Computed values

At the r²SCAN+DMFT at 600 K with a fixed double counting level, NbMnP (Pnma) (double counting: fixed, bands: r2scan, kelvin: 600) shows a magnetic ions' share of the states at the poorer edge of the gap by DMFT, taken as 0 if there is no gap or a wide band sets it of 0.00 %. According to DFT-PBEsol, In7Si (P21/m) has a formation energy of 0.0 eV per atom.